First-principles data

compound	space group	method	remark	result
tetragonal ordered Si$_{0.5}$Ge$_{0.5}$C	P4/mmm, no. 123	r2SCAN+rVV10	-	near-Fermi-level density of states (DOS, window half-width ≈ 0.4 eV) 0.228 states/eV per atom
cubic Mg3 P4 Sb2	P$\bar{4}$3m, no. 215	r²SCAN	-	near-Fermi-level density of states (DOS, window half-width ≈ 0.4 eV) 0.227 states/eV per atom
monoclinic ordered Sn$_{0.25}$Si$_{0.25}$Ge$_{0.5}$	Pm, no. 6	GGA-PBE	-	near-Fermi-level density of states (DOS, window half-width ≈ 0.4 eV) 0.078 states/eV per atom
Gd3InN	Pm-3m	r²SCAN	doubtful	near-Fermi-level density of states (DOS, window half-width ≈ 0.4 eV) 0.318 states/eV per atom; degree of spin polarisation around E$_{F}$ 40.10 %